Calculated properties

ordered GeS₀.₂₅Te₀.₇₅ (Pm, monoclinic), uniaxial strain ε = -1% along [001] / rev-vdW-DF2 / total energy per atom referenced to zero strain: 0.765 meV/atom / uniaxial stress (+ tensile, − compressive): -0.867 GPa